Computed values

[DFT (PBE)] monoclinic V2PtP2Br2 (space group C2/m) (remark: without LO-TO splitting): highest phonon wavenumber at q = 0 (without LO–TO splitting) = 426 cm^-1
[SevenNet-0 (machine-learned potential)] SrCaSn2O6 (space group P4/mmm): single-crystal elastic constant C44 = 66.60 GPa, Poisson's ratio (Voigt–Reuss–Hill average) = 0.268, polycrystalline P-wave velocity = 6.649 km s⁻¹, transverse sound velocity vt of the polycrystalline aggregate = 3.745 km s⁻¹, θD^el = 518.8 K
[DFT (PBEsol)] monoclinic cadmium zinc aluminum oxide (CdZnAl4O8) (space group Cm), +3.38% shear strain between [010] and [100]: ⟨dNN⟩ = 1.912 Å, shortest Zn–neighbor distance in the first coordination shell = 1.945 Å, d_max from Zn to its first coordination shell = 1.995 Å
[DFT (PBEsol)] CrFeCo4Ge2 (space group R-3m): ρ = 8.943 g/cm3, ⟨dNN⟩ = 2.429 Å, unit-cell edge length a = 4.006 Å, lattice parameter c = 19.59 Å, first-shell ⟨d⟩ at the Co site = 2.550 Å